r2SCAN run on MnIr6Zn (P4/mmm) finished: net magnetic moment μ = 0.00 Bohr magnetons per atom
r2SCAN run on orthorhombic MgRuSi₂ (No. 63) finished: absorption cross section per unit volume of a small sphere in water from 400 to 700 nm = 8.5 μm²/μm³, absorption cross section per unit volume of a small sphere in water from 700 to 1350 nm = 5.0 μm²/μm³
r2SCAN run on orthorhombic PtCu₅Zn₆ (No. 65) finished: Pt-5d N(EF) per eV per Pt atom = 0.23, Cu-3d N(EF) per eV per Cu atom = 0.077, Zn-3d N(EF) per eV per Zn atom = 0.007
r2SCAN run on rhombohedral RuRh₄ (No. 166) finished: minimum ruthenium–rhodium bond distance d_min = 2.66 Å, minimum Rh–Rh interatomic distance = 2.68 Å
r2SCAN run on tetragonal Sc₃AuZn₂ (No. 123) finished: ⟨V_Bader⟩(Sc) = 11.9 Å³, ⟨V_Bader⟩(Au) = 28.4 Å³, ⟨V_Bader⟩(Zn) = 24.2 Å³
r2SCAN run on hexagonal Mg₆RhSn₂ (No. 189) finished: spectral extent of optical hyperbolicity = 0.02 eV, average interband ε₂ between 800 and 2500 nm = 26
HSE06 run on monoclinic PbRuF₅ (No. 15) finished: theoretical energy gap = 2.68 eV
r2SCAN run on orthorhombic TiFe₁₄Al (No. 65) finished: electric field gradient Vzz at Ti = 2.14 ×10²¹ V/m², η of the EFG at Ti = 0.35, magnitude of the Ti quadrupole coupling constant = 12.8 MHz, highest nuclear quadrupole resonance frequency of titanium = 2.70 MHz, electric field gradient Vzz at Al = 0.47 ×10²¹ V/m², η of the EFG at Al = 0.39
r2SCAN run on PtSi (P63/mmc) finished: absorption cross section per unit volume of a small sphere in water from 400 to 700 nm = 18 μm²/μm³, absorption cross section per unit volume of a small sphere in water from 700 to 1350 nm = 8.4 μm²/μm³
r2SCAN run on cubic Co₂₄Pt₅ (No. 217) finished: ΔHf = -0.04 eV per atom
r2SCAN run on orthorhombic LaGaAl₂ (No. 38) finished: second-order elastic constant C11 = 157 GPa, second-order elastic constant C12 = 35.6 GPa, second-order elastic constant C13 = 37.7 GPa, second-order elastic constant C22 = 106 GPa, second-order elastic constant C23 = 48.0 GPa, second-order elastic constant C33 = 101 GPa
r2SCAN+U run on monoclinic CuCo₃(PO₄)₄ (No. 6) finished: bulk modulus B0 = 47 GPa
r2SCAN+rVV10 run on tetragonal Na₂NpBr₆ (No. 136) finished: ΔHf = -1.69 eV per atom
r2SCAN run on tetragonal V₂CoIr₂CuAl₂ (No. 115) finished: average interband ε₂ between 800 and 2500 nm = 33
r2SCAN+rVV10 shifted to the HSE06 gap run on C13H16O (Cc) finished: long-wavelength index of refraction = 1.72, high-frequency dielectric constant = 2.97, refractive index n (λ = 589 nm) = 1.76, long-wavelength Δn = 0.075, Δn at 589 nm = 0.085, Abbe's number = 32
r2SCAN run on tetragonal BaMg₂NiZn (No. 123) finished: magnetic moment at the Ba site = 0.07 μB, magnetic moment at the Ni site = 0.08 μB
r2SCAN run on Ba3Zn11 (Immm) finished: cell volume per atom = 22.7 Å³/atom
r2SCAN run on hexagonal YMg₆Zr (No. 187) finished: real part of the relative permittivity at 633 nm = -6.4, ε2 at 633 nm = 21
r2SCAN+rVV10 run on monoclinic AgSeCl₄ (No. 15) finished: minimum selenium–chlorine bond distance d_min = 2.28 Å, minimum silver–chlorine bond distance d_min = 2.65 Å
r2SCAN run on rhombohedral RaCa₆O(PO₄)₄ (No. 166) finished: cell volume per atom = 13.1 Å³/atom
r2SCAN run on orthorhombic In₄Ga₂Bi (No. 65) finished: density of states at the Fermi energy including spin-orbit interaction = 0.45 per eV per atom
r2SCAN run on Mg2Pt4CuSi3 (P-4m2) finished: average net Bader charge per Mg atom = 1.65 e, average net Bader charge per Pt atom = -1.63 e, average net Bader charge per Cu atom = 0.13 e, average net Bader charge per Si atom = 1.03 e
r2SCAN run on monoclinic Sr₄Mg₃Pd₂ (No. 12) finished: bulk modulus B0 = 25 GPa
r2SCAN+rVV10 run on monoclinic Nb₂IrTe₆ (No. 12) finished: average net Bader charge per Ir atom = -0.37 e, average net Bader charge per Nb atom = 1.09 e, average net Bader charge per Te atom = -0.30 e